LiGe₁₀MoTe₈Se₄(101̄1) slab [P3m1]
functional: r2SCAN+rVV10
remark: perhaps lowered by a distortion
surface energy: 0.4 J/m2